Q: What does r2SCAN+SOC give for NbW$_{5}$ (space group #65) (remark: doubtful: it includes the strain energy of another functional's geometry)?
A: The formation energy is -0.02 eV per atom.

Q: What does DFT-PBEsol give for GaAlPSb (space group P3m1)?
A: The formation energy is -0.17 eV per atom.

Task: estimate the DFT (LDA) result for BiScO3 (space group R3m).
Answer: formation energy -2.70 eV per atom

Task: estimate the r2SCAN+D3(BJ) result for CdZn2SSe2 (space group P3m1) (remark: doubtful: it includes the strain energy of another functional's geometry).
Answer: formation energy -0.84 eV per atom

Task: estimate the DFT-r2SCAN result for GeHfO$_{4}$ (space group #186).
Answer: formation energy -2.59 eV per atom

Task: estimate the DFT-PBEsol result for Fe2MnPt3Ni2 (space group Pmmm).
Answer: formation energy -0.15 eV per atom

Q: What does DFT-PBE give for ordered Hf$_{0.25}$Ti$_{0.75}$N (space group #221) (remark: doubtful: it includes the strain energy of another functional's geometry)?
A: The formation energy is -1.65 eV per atom.

Q: What does PET-OMat-S+D3(BJ) (machine-learned potential) give for GaAlN2 (space group P3m1)?
A: The formation energy is -1.08 eV per atom.

Q: What does r2SCAN+D4+SOC give for KThCuS$_{3}$ (space group #63) (remark: doubtful: it includes the strain energy of another functional's geometry)?
A: The formation energy is -1.74 eV per atom.

Task: estimate the DFT-PBE result for ordered Hf$_{0.5}$Zr$_{0.5}$NbO$_{4}$ (space group #6) (remark: doubtful: it includes the strain energy of another functional's geometry).
Answer: formation energy -2.88 eV per atom

Q: What does DFT-PBEsol give for ordered Hf$_{2.5}$Ti$_{0.5}$CN$_{2}$ (space group #164)?
A: The formation energy is -1.66 eV per atom.

Q: What does revTPSS give for ordered Ta$_{0.4}$Nb$_{0.6}$C (space group #187) (remark: doubtful: it includes the strain energy of another functional's geometry)?
A: The formation energy is -0.29 eV per atom.

Q: What does DFT (LDA) give for Ba2YTaF12 (space group C222)?
A: The formation energy is -4.10 eV per atom.

Task: estimate the MS2 result for RuNi$_{2}$Ga (space group #225) (remark: doubtful).
Answer: formation energy -0.02 eV per atom

Task: estimate the SevenNet-l3i5 (machine-learned potential) result for AgAlTe$_{2}$ (silver aluminum telluride) (space group #166).
Answer: formation energy -0.21 eV per atom

Task: estimate the DFT-PBEsol result for In$_{2}$B$_{2}$SbP$_{3}$ (space group #42).
Answer: formation energy 0.15 eV per atom